Within DFT-r2SCAN, Fe13Zn3 (Amm2) is found to have a volume per atom of 12.1 Å³ per atom.
Within r²SCAN+rVV10, ThGeI6 (P-31m, #162) is found to have a volume per atom of 43.3 Å³ per atom.